Computed values

Crystal	Symmetry	observed	Functional	Remark	Formation enthalpy [eV/atom]
Na4Au2PSb	Amm2	-	DFT (r2SCAN)	-	-0.55
MgPo	F-43m	-	PET-MAD-S 1.6 (machine-learned potential)	-	-0.78
monoclinic AgZnSO4F	C2/c, No. 15	-	BEEF-vdW	-	-1.38
orthorhombic Ca2Pt5AuAl4	Cmmm, No. 65	-	PET-OMAD-S (machine-learned potential)	-	-0.93
tetragonal ZrInSe	P4/nmm, No. 129	-	DFT (r2SCAN)	-	-0.91
Ni5AsTe2	I4/mmm	-	r2SCAN+rVV10	-	-0.19
orthorhombic Ta2WMoN4	Amm2, No. 38	-	hybrid DFT (HSE06)	doubtful: it includes the strain energy of another functional's geometry	-0.73
monoclinic LiAgO2	C2/c, No. 15	-	r2SCAN+D4	-	-0.83
Ta6Cd3Ag	Amm2	-	r2SCAN+SOC	-	0.17
cubic Mo7Ir	Pm-3, No. 200	-	PET-MAD-S 1.6 (machine-learned potential)	-	0.00
Ba2SrPbPt2O6	Cm	-	MACE-MPA-0 (machine-learned potential)	-	-1.79
hexagonal Pd2Si	P-62m, No. 189	formation enthalpy -240 kJ/mol (298 K)	AM05	-	-0.79
monoclinic ScWN3	P21/m, No. 11	-	WC	doubtful: it includes the strain energy of another functional's geometry	-1.27
monoclinic Ta4Se3S5	Cm, No. 8	-	r2SCAN+D3(BJ)	-	-1.13
trigonal Zr3S2Se4	P-3m1, No. 164	-	LAK	doubtful: it includes the strain energy of another functional's geometry	-1.59
rhombohedral Pb3Sn2S2Se3	R3m, No. 160	-	hybrid DFT (HSE06)	-	-0.50
orthorhombic Ag2SnGeTe4	Fmm2, No. 42	-	hybrid DFT (HSE06)	-	-0.14
1T-GeTe2	P-3m1	-	RPA@PBEsol	doubtful: it includes the strain energy of another functional's geometry	0.11
Ta3Nb5Pt2	Amm2	-	DFT (r2SCAN)	-	-0.24
orthorhombic MoW2Co	Ama2, No. 40	-	r2SCAN+rVV10	-	0.15
tetragonal W2IrRu	P4/mmm, No. 123	-	hybrid DFT (HSE06)	doubtful: it includes the strain energy of another functional's geometry	-0.13
tetragonal YPdGa6	P4/mmm, No. 123	-	DFT (LDA)	doubtful: it includes the strain energy of another functional's geometry	-0.47
orthorhombic MgSnO3	Cmcm, No. 63	-	r2SCAN+D3(BJ)	-	-2.23
trigonal CdBe5S5Se	P3m1, No. 156	-	DFT (r2SCAN)	-	-1.04